amorphous oxide with a metal composition of In:Ga:Zn = 1:2:1, O atom (bonded to 1 In, 1 Ga and 1 Zn; 3.01 Å from the defect) at an O vacancy (charge 0; the missing O was bonded to 2 Ga and 1 Zn; nearest metals Ga at 1.5 Å, Ga at 1.6 Å, Zn at 2.1 Å, Zn at 3.4 Å and Ga at 3.5 Å) / HSE06 on r2SCAN geometries (remark: such values missed their lab check; a learned potential made the glass) / NQCC C_Q for ¹⁷O: -4.19 MHz
amorphous InGaZnO4 (cooled at 3 K/ps), O atom (bonded to 2 In and 1 Zn; to 2 In and 2 Zn without the defect; 2.47 Å from the defect) at an O vacancy (charge +2; the missing O was bonded to 3 In; nearest metals In at 1.9 Å, In at 2.3 Å, In at 2.3 Å, Ga at 3.0 Å and Ga at 3.5 Å) / LAK on r2SCAN geometries (remark: such values missed their lab check; a learned potential made the glass) / NQCC C_Q for ¹⁷O: 5.51 MHz
amorphous In-Ga-Zn oxide (In:Ga:Zn = 2:2:1), O atom (bonded to 1 In, 2 Ga and 1 Zn; 3.81 Å from the defect) at interstitial H (charge -1; as H on metal; nearest metals In at 1.8 Å, In at 2.0 Å, Ga at 2.8 Å, In at 3.1 Å and Zn at 3.2 Å) / r²SCAN (remark: such values missed their lab check; a learned potential made the glass; usually not the lowest form at this charge) / NQCC C_Q for ¹⁷O: 3.91 MHz / EFG asymmetry parameter η: 0.42
amorphous indium zinc oxide with an atomic In:Zn ratio of 1:3, O atom (neighbours Zn at 1.99 Å (which has 4 O), Zn at 2.01 Å (4 O), Zn at 2.03 Å (3 O), Zn at 2.04 Å (4 O); 3.33 Å from the defect) at an O vacancy holding two H (charge 0; as two H on metals; the missing O was bonded to 2 In and 2 Zn; nearest metals Zn at 1.9 Å, Zn at 2.3 Å, In at 2.4 Å, In at 2.6 Å and Zn at 2.7 Å) / HSE06 on r2SCAN geometries (remark: such values missed their lab check; a learned potential made the glass; includes a lasting rearrangement of the glass) / NQCC C_Q for ¹⁷O: 4.17 MHz / EFG asymmetry parameter η: 0.55
amorphous oxide with a metal composition of In:Ga:Zn = 4:2:3, O atom (bonded to 2 Ga and 1 Zn at 1.86 to 2.07 Å), defect-free, melt-quenched sample 2 / LAK on r2SCAN geometries (remark: such values missed their lab check; a learned potential made the glass; the sign means little, as η is near 1) / NQCC C_Q for ¹⁷O: 4.43 MHz
amorphous indium gallium oxide with an atomic In:Ga ratio of 1:2, O atom (bonded to 2 In and 2 Ga; 2.76 Å from the defect) at interstitial H (charge -1; as H on metal; nearest metals In at 1.9 Å, In at 1.9 Å, Ga at 2.7 Å, Ga at 2.8 Å and Ga at 3.3 Å) / LAK on r2SCAN geometries (remark: such values missed their lab check; a learned potential made the glass; usually not the lowest form at this charge) / NQCC C_Q for ¹⁷O: 3.40 MHz
amorphous oxide with a metal composition of In:Ga:Zn = 5:1:3, O atom (bonded to 1 In, 1 Ga and 1 Zn at 1.80 to 2.19 Å), defect-free, melt-quenched sample 1 / r2SCAN with semicore states (remark: such values missed their lab check; a learned potential made the glass) / NQCC C_Q for ¹⁷O: 5.08 MHz
amorphous In-Zn oxide (In:Zn = 1:1), O atom (bonded to 4 In; 3.34 Å from the defect) at an O vacancy holding two H (charge +2; as one H on metal and a hydroxyl; the missing O was bonded to 4 In; nearest metals In at 2.0 Å, In at 2.1 Å, In at 2.4 Å, In at 2.6 Å and In at 3.5 Å) / HSE06 on r2SCAN geometries (remark: such values missed their lab check; a learned potential made the glass) / NQCC C_Q for ¹⁷O: -3.07 MHz